First-principles data

According to optB88-vdW//rev-vdW-DF2, Ru(cyclo[CCHCHCHCHCH])(chd) adsorbed on Ru(10-11) (chd: 1,3-cyclohexadiene) (remark: the same calculation in rev-vdW-DF2 missed its lab check) has a formation energy with Ru(s), CH4(g) and H2(g) as reference states of 9.44 eV.
According to r²SCAN, an O atom (bonded to 2 Ga and 1 Zn; 2.48 Å from the defect) at interstitial H (charge -1; as a hydroxyl; nearest metals Ga at 2.3 Å, Ga at 2.4 Å, Ga at 2.4 Å, Ga at 2.9 Å and Ga at 3.0 Å) in amorphous Ga-Zn-O with Ga:Zn = 5:1 (remark: such values missed their lab check; a learned potential made the glass; metals trap two of the electrons, and in HSE06 such forms are almost never as stable as charge +1) has a ¹⁷O NMR quadrupolar coupling parameter C_Q of 5.10 MHz and an asymmetry parameter η of the electric field gradient tensor of 0.54.
At the r²SCAN level, an In atom (bonded to 5 O at 2.06 to 2.28 Å) in InGaZnO4 in the amorphous state (no defects, quench #2) (remark: such values missed their lab check, which had only other elements; a learned potential made the glass; the sign means little, as η is near 1) shows a C_Q (e²qQ/h) of ¹¹⁵In of 184 MHz and an asymmetry parameter η of the electric field gradient tensor of 0.90.
At the optB88-vdW//rev-vdW-DF2 level, HCOOH(a) → HCOO(a) + H(a) on the Rh(111) surface with a preadsorbed carbon density of 4.0 atoms/nm² (simulation cell of 1.01 nm² in the surface plane) (remark: the same calculation in rev-vdW-DF2 missed its lab check on clean surfaces' barriers) shows a reaction barrier measured from the adsorbed reactant of 0.68 eV and a reverse Ea relative to isolated adsorbed products of 0.89 eV.
At the RPBE level, Al self-diffusion in bulk fcc Al (remark: the same calculation in r2SCAN missed its lab check) shows a vacancy formation energy of Al of 0.65 eV and a formation energy E_f of the Al self-interstitial defect of 2.84 eV.
According to PBE0-D3(BJ)//ωB97X-D3(BJ), the gas-phase ion-pair formation e⁻ + MoCl(PMe3)2 → MoCl(PMe3)⁻ + PMe3⁺ + e⁻ (remark: not checked against measurements) has a 0 K thermochemical limit for the reaction of 8.32 eV.
At the PBEsol on r²SCAN+rVV10 geometries level, perovskite CaTiO3 with 2 Ta for Ti and 1 Ca vacancy in 8 formula units (lowest arrangement found, stress-free, space group P1, pseudocubic axes a ≤ b ≤ c) (remark: not checked against measurements) shows an a-axis Born effective charge averaged over the Ti atoms of 6.88 e, a mean Ti BEC along b of 6.65 e, an avg. Ti Born effective charge (BEC, cc component) of 6.41 e, an a-axis Born effective charge averaged over the O atoms of -3.06 e, a mean O BEC along b of -3.00 e and an avg. O Born effective charge (BEC, cc component) of -2.98 e.
At the scalar-relativistic ωB97M-V level, a single gas-phase pair of neutral B and Br atoms (lowest state found, referenced to the free atoms) (remark: not checked against measurements) shows an E_int at R = 1.5 Å of -2.086 eV and an E_int at R = 1.6 Å of -3.441 eV.
At the binary-encounter-Bethe (BEB) theory on Hartree-Fock orbitals with an ωB97M-V threshold level, gaseous MgH(tBu) (name: (tert-butyl)hydridomagnesium) (remark: not checked against measurements) shows a total ionisation cross section σ_ion for 8 eV electrons of 0.0149 Å², a total ionisation cross section σ_ion for 10 eV electrons of 0.537 Å², a total ionisation cross section σ_ion for 12 eV electrons of 1.21 Å², a total ionisation cross section σ_ion for 15 eV electrons of 2.92 Å², a total ionisation cross section σ_ion for 20 eV electrons of 6.35 Å² and a total ionisation cross section σ_ion for 30 eV electrons of 10.9 Å².
At the transition-state theory with Eckart tunneling on r²SCAN-D4//ωB97X-D3(BJ) level, the gas-phase oxidative addition of HCl to IrCl3 to form IrHCl4 (remark: the same calculation in ωB97M-V missed its lab check on rates; may be far slower at low pressure; strong spin-orbit coupling is left out) shows a log10 k at 100 °C (high-pressure limit, k in cm³ molecule⁻¹ s⁻¹) of -9.5, a log10 k at 200 °C (high-pressure limit, k in cm³ molecule⁻¹ s⁻¹) of -9.7, a log10 k at 300 °C (high-pressure limit, k in cm³ molecule⁻¹ s⁻¹) of -10.1 and a log10 k at 400 °C (high-pressure limit, k in cm³ molecule⁻¹ s⁻¹) of -10.5.
According to transition-state theory on rev-vdW-DF2//r²SCAN+rVV10, MoCl5 adsorbed on a full inhibitor layer of 1,2,4-triazole (bound by triazole → C2H3N3*; 2.7 per nm²) on clean W(110) (lateral cell area: 1.48 nm²) (remark: not checked against measurements; the inhibitors move aside, over an unknown barrier; with estimated vibrations) has an Arrhenius activation energy for molecular desorption (400 °C) of 2.17 eV, a log10 k_des (k_des in s⁻¹) for desorption of the intact molecule at 250 °C of -2.3, a log10 k_des (k_des in s⁻¹) for desorption of the intact molecule at 400 °C of 2.4 and a log10 k_des (k_des in s⁻¹) for desorption of the intact molecule at 550 °C of 5.4.
According to PBEsol (partly with r²SCAN force constants) + T-matrix and Boltzmann transport, Ti in an interstitial position (Ti(i)) in diamond (carbon) (N_defect = 1E+20 cm-3, zero defect charge) (remark: the same calculation in r2SCAN missed its lab check; from a small supercell, whose images affect the defect strongly) has an avg. phonon-defect relaxation rate 1/τ_def (f = 4 THz) of 1.3 ns⁻¹, an avg. phonon-defect relaxation rate 1/τ_def (f = 6 THz) of 9.5 ns⁻¹, an avg. phonon-defect relaxation rate 1/τ_def (f = 8 THz) of 72 ns⁻¹, an avg. phonon-defect relaxation rate 1/τ_def (f = 12 THz) of 200 ns⁻¹, an avg. phonon-defect relaxation rate 1/τ_def (f = 16 THz) of 220 ns⁻¹ and an avg. phonon-defect relaxation rate 1/τ_def (f = 24 THz) of 230 ns⁻¹.
According to ωB97M-V//ωB97X-D3(BJ), the gas-phase dissociative ionization e⁻ + HCOOMe → CH2OCHO + H⁺ + 2 e⁻ (parent molecule: methyl formate) has a 0 K thermochemical limit for the reaction of 17.65 eV.
According to PBE0-D3(BJ)//ωB97X-D3(BJ), the gas-phase silylation reaction MoCl4 + SiHCl3 → Mo(SiCl3)Cl3 + HCl (remark: not checked against measurements) has a ΔH of reaction at 298 K of 63.9 kJ mol⁻¹.
At the HSE level, N incorporated on the O sublattice paired with a vacancy on the O sublattice (N(O)–V(O)) in o-hafnium dioxide [Pca2_1, no. 29] (ground-state configuration along the migration path) (remark: a rival form or path lies close; not checked against measurements) shows a min eig(Pij), elastic dipole tensor, q = +1, EF − E_VBM = 0 (positive for expansion) of -5.4 eV, an intermediate principal component of the defect elastic dipole in charge state +1, Fermi energy at the valence-band maximum, positive for a defect that expands the host of 3.4 eV and a largest principal value of the elastic dipole tensor in charge state +1 with the Fermi level at the VBM (positive for lattice expansion) of 7.1 eV.
According to RPBE//r²SCAN+rVV10, the reaction O-H* + SiH3(NSi2H6) → O-SiH2(NSi2H6)* + H2 (first ligand exchange) on α-cristobalite SiO2(101) with a single-silanol surface concentration of 4.9 × 10¹⁴ cm⁻² (periodic cell with a 1.63 nm² cross section) (remark: not checked against measurements) has an E(pre-reaction complex) − E(surface) − E(gas-phase reactant) of 0.19 eV, an energy of the separated products relative to the separated reactants of -0.66 eV and a relative energy of the adsorbed product state before desorption (separated reactants = 0) of -0.46 eV.
At the B2GP-PLYP-D3(BJ)//ωB97X-D3(BJ) level, the gas-phase dissociation Mo(OMe)3 → Mo(OMe)2 + OCH3 (remark: not checked against measurements; a ground state's spin is unsure) shows a bond cleavage energy at 0 K of 3.96 eV.
At the ωB97X-D3(BJ) level, gaseous HfPh(OMe)3⁻ (doublet, anion of: trimethoxo(phenyl)hafnium) (remark: the ion is at best metastable) shows a lowest Hirshfeld spin population on any one OMe ligand of 0.03 and a maximum Hirshfeld spin on an individual OCH₃ fragment of 0.07.
At the a collision-limit estimate on ωB97M(2)//PBE0-D3(BJ) level, the gas-phase reaction SbH2(NMe2) → SbH2 + NMe2 (remark: not checked against measurements) shows an upper bound on log10(k∞/s⁻¹) at 200 °C of -4.8, an upper bound on log10(k∞/s⁻¹) at 300 °C of -0.8 and an upper bound on log10(k∞/s⁻¹) at 400 °C of 2.0.
According to r²SCAN, AlN with 41.7% cation-site Sc doping in the layered-hexagonal (h-BN-type) phase, layers held planar (on a wurtzite-phase (0001) template at -1% epitaxial strain, single quasirandom Al28Sc20N48 supercell) (remark: not checked against measurements) has an energy referenced to the wurtzite film of 254.5 meV per formula unit.
According to r²SCAN, ZrO2 in the tetragonal P42/nmc phase with 12.5% aluminum and 6.25% tungsten substitution on the cation sublattice (no applied stress, one SQS realization with cell contents Zr26Al4W2O64) (remark: not checked against measurements; the tetragonal cell is distorted, and is tetragonal only on average) has a smallest pseudocubic lattice constant of 5.047 Å, an intermediate axis length of the pseudocubic unit cell of 5.065 Å and a pseudocubic long-axis length of 5.249 Å.
At the HSE06 on r²SCAN geometries level, a Zn atom (bonded to 4 O; 3.74 Å from the defect) at an O vacancy holding one H (charge -1; as H on metal; the missing O was bonded to 1 Ga and 2 Zn; nearest metals Zn at 1.6 Å, Zn at 1.7 Å, Zn at 2.1 Å, Zn at 2.2 Å and Zn at 3.3 Å) in non-crystalline In–Ga–Zn oxide with [In]:[Ga]:[Zn] = 1:1:4 (remark: such values missed their lab check; a learned potential made the glass; it may ionize in a larger cell; metals trap two of the electrons, and in HSE06 such forms are almost never as stable as charge +1; includes a lasting rearrangement of the glass) shows a ⁶⁷Zn quadrupolar coupling constant C_Q of -22.9 MHz.
At the HSE06 on r²SCAN geometries level, a Ga atom (bonded to 4 O; 3.76 Å from the defect) at an O vacancy (charge +2; the missing O was bonded to 2 In and 2 Zn; nearest metals Zn at 2.2 Å, Zn at 2.7 Å, In at 2.9 Å, Ga at 3.1 Å and Ga at 3.1 Å) in amorphous In-Ga-Zn oxide (In:Ga:Zn = 3:1:1) (remark: such values missed their lab check; a learned potential made the glass) shows a ⁷¹Ga QCC (C_Q) of 23.8 MHz.
At the LAK on r²SCAN geometries level, a Ga atom (neighbours O at 1.83, 1.84 and 1.84 Å; nearest metal Ga at 2.92 Å; 1.72 Å from the defect) with the most spin in its sphere at an O vacancy (charge +1; the missing O was bonded to 1 In and 2 Ga; nearest metals Ga at 1.7 Å, Ga at 2.2 Å, In at 2.2 Å, In at 3.2 Å and Ga at 3.2 Å) in amorphous In-Ga-O with In:Ga = 3:1 (remark: not checked against measurements; a learned potential made the glass; the isotropic part lacks core polarization; this form is never the stable one in HSE06) shows an isotropic hyperfine parameter for ⁶⁹Ga of 1708 MHz, a smallest-magnitude ⁶⁹Ga A-tensor principal value of 1632 MHz, an intermediate-magnitude principal value of the ⁶⁹Ga hyperfine tensor of 1633 MHz and a ⁶⁹Ga hyperfine tensor eigenvalue of greatest magnitude of 1859 MHz.
According to r²SCAN + T-matrix and Boltzmann transport, Sr incorporated on the Mg sublattice (Sr(Mg)) in rock-salt magnesia (N_defect = 1E+20 cm-3, zero defect charge) (remark: this method missed its lab check) has an average phonon-defect scattering rate at 2 THz due to force-constant changes only of 0.32 ns⁻¹, an average phonon-defect scattering rate at 3 THz due to force-constant changes only of 1.6 ns⁻¹, an average phonon-defect scattering rate at 4 THz due to force-constant changes only of 5.2 ns⁻¹, an average phonon-defect scattering rate at 6 THz due to force-constant changes only of 36 ns⁻¹, an average phonon-defect scattering rate at 8 THz due to force-constant changes only of 110 ns⁻¹ and an average phonon-defect scattering rate at 12 THz due to force-constant changes only of 180 ns⁻¹.
According to BEEF-vdW on rescaled rev-vdW-DF2 geometries, one B atom replacing one Al atom 5.3 Å under the Al-terminated (110) face of Al3Ta (remark: the same calculation in rev-vdW-DF2 missed its lab check on pure metals) has a substitutional impurity formation energy (μ_B set by gaseous BH3 minus 3/2 H2, μ_Al by bulk solid Al) of 1.38 eV.
At the r²SCAN level, rock salt GaN with Ca on 25% of the cation sites and Ti on 25% of the cation sites (stress-free, one quasi-random Ga24Ca12Ti12N48 cell) (remark: the same calculation in r2SCAN+rVV10 missed its lab check) shows an energy relative to the wurtzite phase of 283.4 meV per formula unit.
According to r²SCAN, O interstitial in amorphous In-Ga-O (In:Ga = 1:2) (at a site where it rests at charge 0 as a peroxide ion, with O bonded to Ga at 1.82 Å, and O bonded to Ga at 1.81 Å, Ga at 2.22 Å) (remark: a learned potential made the glass; not checked against measurements, and a related check on crystals missed; the RPA puts such levels lower in energy; one site in one model; includes a lasting rearrangement of the glass) has a (0/2-) CTL below the CBM of 1.30 eV.
At the r²SCAN+rVV10 on rev-vdW-DF2 geometries level, an ordered monolayer of the thiol C18H38S (R-SH → RS* + ½ H2, R = octadecyl) on clean Cu(100) (molecular coverage 3.94 nm⁻², 1 per periodic cell) (remark: not checked against measurements; without the metal adatoms that real thiolates bind) shows a monolayer formation energy per molecule from the uncoated substrate and the vapor (negative values favorable) of -3.24 eV.
At the HSE06-D3//r²SCAN+rVV10 level, Cl adatom on NH2/H-terminated GaN(10-10) (one NH2 per top Ga, one H per top N) (1.01 adsorbates per nm²) (remark: not checked against measurements) shows a binding energy to the surface (negative if bound) of -1.46 eV and a ΔE_ads relative to ½ Cl2(g) of -0.14 eV.
According to ωB97M-V//ωB97X-D3(BJ), the gas-phase dissociative ionization e⁻ + NEt2 → CH3CHNCH2CH3 + H⁺ + 2 e⁻ (parent molecule: diethylaminyl radical) (remark: not checked against measurements) has a 0 K thermochemical limit for the reaction of 14.72 eV.
At the HSE06 on r²SCAN geometries level, F-43m 3C-SiC with 1.56% Bi occupancy of the Si site (7.6×10²⁰ cm⁻³) (non-SOC calculation, ordered array of neutral impurities, host at its undoped r2SCAN lattice constants) (remark: not checked against measurements) shows a doping-induced valence band edge shift (aligned at the host cores) of -0.031 eV, an unfolded weight at the valence band edge Ev of 98 %, a Bi-projected weight of the valence-band edge of 0.7 %, a shift of the conduction band minimum on doping, referenced to the host atomic cores of -0.051 eV, an unfolded weight at the conduction band edge Ec of 98 % and a projection of the CBM state onto Bi of 2.8 %.